{"compound": "AuVO4", "space_group": "P-1", "method": "r2SCAN+U", "crystallographic density Dx [g/cc]": 7.20, "signed distance to the hull of all other phases (positive above) [meV/atom]": 70}
{"compound": "Ca4Sr8Ba", "space_group": "I4/m, #87", "method": "DFT (PBEsol)", "crystallographic density Dx [g/cc]": 2.66, "signed distance to the hull of all other phases (positive above) [meV/atom]": 18, "N(EF) [per eV per atom]": 1.06}
{"compound": "Ag4SrSb2", "space_group": "R-3m, #166", "method": "rev-vdW-DF2", "crystallographic density Dx [g/cc]": 7.82, "signed distance to the hull of all other phases (positive above) [meV/atom]": 27, "N(EF) [per eV per atom]": 0.16}
{"compound": "Mo4Nb", "space_group": "C2/m, #12", "method": "DFT (r2SCAN)", "crystallographic density Dx [g/cc]": 9.87, "signed distance to the hull of all other phases (positive above) [meV/atom]": 14, "cohesive energy [eV atom⁻¹]": 5.85, "N(EF) [per eV per atom]": 0.49}
{"compound": "ZnCdSeS", "space_group": "R3m, #160", "method": "DFT (r2SCAN)", "crystallographic density Dx [g/cc]": 5.01, "signed distance to the hull of all other phases (positive above) [meV/atom]": 86, "cohesive energy [eV atom⁻¹]": 2.79}
{"compound": "BiIn2Pu", "space_group": "P4/mmm, #123", "method": "DFT (r2SCAN)", "crystallographic density Dx [g/cc]": 10.55, "signed distance to the hull of all other phases (positive above) [meV/atom]": -17, "cohesive energy [eV atom⁻¹]": 3.03, "N(EF) [per eV per atom]": 0.62}
{"compound": "indium monosulfide", "space_group": "P6_3/mmc, #194", "expt.": "InS (orthorhombic, Pnnm): density 5.2 g/cm³ (298 K)", "method": "DFT (r2SCAN)", "crystallographic density Dx [g/cc]": 4.43, "signed distance to the hull of all other phases (positive above) [meV/atom]": -39, "cohesive energy [eV atom⁻¹]": 3.37}
{"compound": "Sc4CP2", "space_group": "Pbam", "method": "DFT (r2SCAN)", "crystallographic density Dx [g/cc]": 3.36, "signed distance to the hull of all other phases (positive above) [meV/atom]": 13, "cohesive energy [eV atom⁻¹]": 5.58, "N(EF) [per eV per atom]": 0.58}
{"compound": "InYBa2Te5", "space_group": "Cmc2_1, #36", "method": "DFT (r2SCAN)", "crystallographic density Dx [g/cc]": 5.54, "signed distance to the hull of all other phases (positive above) [meV/atom]": -1, "cohesive energy [eV atom⁻¹]": 4.01}
{"compound": "Ni3Ca4C5", "space_group": "C2/m, #12", "method": "DFT (r2SCAN)", "crystallographic density Dx [g/cc]": 3.54, "signed distance to the hull of all other phases (positive above) [meV/atom]": -23, "cohesive energy [eV atom⁻¹]": 5.29, "N(EF) [per eV per atom]": 0.20}
{"compound": "Cs2SiSe3", "space_group": "C2/m, #12", "method": "r2SCAN+rVV10", "crystallographic density Dx [g/cc]": 4.06, "signed distance to the hull of all other phases (positive above) [meV/atom]": -34, "cohesive energy [eV atom⁻¹]": 3.60}
{"compound": "magnesium thiogallate", "space_group": "P-3m1, #164", "method": "r2SCAN+rVV10", "crystallographic density Dx [g/cc]": 3.36, "signed distance to the hull of all other phases (positive above) [meV/atom]": 8, "cohesive energy [eV atom⁻¹]": 3.96}
{"compound": "Sn7Ni2Ca3", "space_group": "Cmmm, #65", "method": "r2SCAN+rVV10", "crystallographic density Dx [g/cc]": 6.21, "signed distance to the hull of all other phases (positive above) [meV/atom]": 26, "cohesive energy [eV atom⁻¹]": 3.84, "N(EF) [per eV per atom]": 0.48}
{"compound": "Ta4AlC3", "space_group": "P63/mmc", "expt.": "density 13.18 g/cm³", "method": "DFT (r2SCAN)", "crystallographic density Dx [g/cc]": 12.78, "signed distance to the hull of all other phases (positive above) [meV/atom]": 4, "cohesive energy [eV atom⁻¹]": 7.94, "N(EF) [per eV per atom]": 0.35}
{"compound": "pyrite-type GeN2", "space_group": "Pa-3, #205", "method": "DFT (r2SCAN)", "crystallographic density Dx [g/cc]": 6.49, "signed distance to the hull of all other phases (positive above) [meV/atom]": 315, "cohesive energy [eV atom⁻¹]": 4.27}
{"compound": "MnGeO4", "space_group": "I4_1md, #109", "method": "r2SCAN+U", "crystallographic density Dx [g/cc]": 5.70, "signed distance to the hull of all other phases (positive above) [meV/atom]": 1}
{"compound": "TlCdY", "space_group": "P-62m, #189", "system": "NSP calculation", "method": "DFT (r2SCAN)", "crystallographic density Dx [g/cc]": 8.90, "cohesive energy [eV atom⁻¹]": 2.85, "N(EF) [per eV per atom]": 0.12}
{"compound": "AlTi2B2", "space_group": "Cmmm, #65", "method": "DFT (r2SCAN)", "crystallographic density Dx [g/cc]": 4.23, "signed distance to the hull of all other phases (positive above) [meV/atom]": 24, "cohesive energy [eV atom⁻¹]": 5.89, "N(EF) [per eV per atom]": 0.33}
{"compound": "Sn2BeMgP4", "space_group": "I-4, #82", "method": "DFT (r2SCAN)", "crystallographic density Dx [g/cc]": 3.67, "signed distance to the hull of all other phases (positive above) [meV/atom]": 30, "cohesive energy [eV atom⁻¹]": 3.52}
{"compound": "Ti3SiO", "space_group": "Cmcm, #63", "method": "DFT (r2SCAN)", "crystallographic density Dx [g/cc]": 4.81, "signed distance to the hull of all other phases (positive above) [meV/atom]": -15, "cohesive energy [eV atom⁻¹]": 5.91, "N(EF) [per eV per atom]": 0.38}
{"compound": "Ga2Co5Fe", "space_group": "R-3m, #166", "method": "DFT (r2SCAN)", "crystallographic density Dx [g/cc]": 8.84, "signed distance to the hull of all other phases (positive above) [meV/atom]": -3, "cohesive energy [eV atom⁻¹]": 4.42, "N(EF) [per eV per atom]": 0.36}
{"compound": "inverse spinel nickel ferrite", "space_group": "Imma, #74", "expt.": "NiFe2O4 (Fd-3m): density 5.38 g/cm³ (theoretical (fully dense) density)", "method": "DFT (r2SCAN)", "crystallographic density Dx [g/cc]": 5.44, "signed distance to the hull of all other phases (positive above) [meV/atom]": -42, "cohesive energy [eV atom⁻¹]": 5.19}
{"compound": "RuCr5V6", "space_group": "Immm, #71", "method": "DFT (r2SCAN)", "crystallographic density Dx [g/cc]": 7.19, "signed distance to the hull of all other phases (positive above) [meV/atom]": 32, "cohesive energy [eV atom⁻¹]": 4.41, "N(EF) [per eV per atom]": 0.72}
{"compound": "Al2Si", "space_group": "Fm-3m, #225", "method": "DFT (r2SCAN)", "crystallographic density Dx [g/cc]": 2.49, "signed distance to the hull of all other phases (positive above) [meV/atom]": 253, "cohesive energy [eV atom⁻¹]": 3.70, "N(EF) [per eV per atom]": 0.39}